Simulation summary

Crystal  System  Functional  Remark  H − H(separated reactants) at 298 K [kJ mol⁻¹]
reactant complex of the gas-phase reaction Si(CH3)2(N(CH3)2)2 + C6H5OH → Si(CH3)2(OC6H5)(N(CH3)2) + HN(CH3)2  singlet; second reactant: a molecular model of a phenolic hydroxyl; surface modeled: an oxidised carbon mask, or a resist  PBE0-D3(BJ)//ωB97X-D3(BJ)  not checked against measurements  -40.7
AlCl3···(CH3)2NNH2 reactant complex on the gas-phase protonolysis pathway to Al(CH3N(CH3)NH)Cl2 + HCl  multiplicity = 1  PW6B95-D3(BJ)//ωB97X-D3(BJ)  not checked against measurements  -176.8
prereaction adduct in the vapor-phase silylation AlF3 + Si2H6 → Al(SiH3)F2 + SiH3F  multiplicity = 1  r2SCAN-D4//ωB97X-D3(BJ)  not checked against measurements  -43.3
the product complex of the gas-phase reaction WF6 + Si(OH)(CH3)(OSiH3)2 → W(OSi(CH3)(OSiH3)2)F5 + HF  singlet; second reactant: a molecular model of a silanol beside a methyl; surface modeled: a low-k organosilicate  ωB97M-V//ωB97X-D3(BJ)  not checked against measurements  -48.1
an intermediate of the gas-phase ligand exchange RhCl(CO)2 + AlI3 → RhI(CO)2 + AlClI2  singlet, with both the old and the new bonds  ωB97M-V//ωB97X-D3(BJ)  not checked against measurements  -208.2
an intermediate of the gas-phase ligand exchange Al(CH3)3 + AlI3 → Al(CH3)2I + Al(CH3)I2  singlet, with both the old and the new bonds  ωB97M-V//ωB97X-D3(BJ)  not checked against measurements  -105.6
reactant complex of the gas-phase reaction Ru(C2H5)Cp(CO)2 + cyclo[OSiH2OSiH2OSiH2OSiH2] → Ru(OSiH2OSiH2OSiH2OSiH2CH2CH3)Cp(CO)2  singlet; second reactant: a molecular model of a siloxane ring of four Si; surface modeled: silica  r2SCAN-D4//ωB97X-D3(BJ)  not checked against measurements  -25.2
the reactant complex of the gas-phase reaction Ru(C2H5)Cp(CO)2 + Si(OH)4 → Ru(OSi(OH)3)(C2H5)(CO)2 + CpH  singlet; second reactant: a molecular model of a silanol, in a model with no Si-H; surface modeled: silica  PW6B95-D3(BJ)//ωB97X-D3(BJ)  not checked against measurements  -26.0
RhCl(CO)2···NH3 precursor complex on the gas-phase oxidative-addition pathway to RhH(NH2)Cl(CO)2  multiplicity = 1  r2SCAN-D4//ωB97X-D3(BJ)  not checked against measurements  -153.9
prereaction complex for gas-phase formation of Sc(CH3O)Cl2 and HCl from ScCl3 and CH3OH by protonolysis  multiplicity = 1  ωB97M-V//ωB97X-D3(BJ)  not checked against measurements  -137.5
pre-reaction complex of the gas-phase reaction HF + Si(OH)(OSiH3)3 → H2O + SiF(OSiH3)3  singlet; second reactant: a molecular model of a lone silanol; surface modeled: silica  ωB97M-V//ωB97X-D3(BJ)  not checked against measurements  -31.7
reactant complex (RC) for the ligand-exchange reaction RuOF4 + AlH3 → RuH(O)F3 + AlH2F in the gas phase  multiplicity = 1  PBE0-D3(BJ)//ωB97X-D3(BJ)  not checked against measurements  -44.8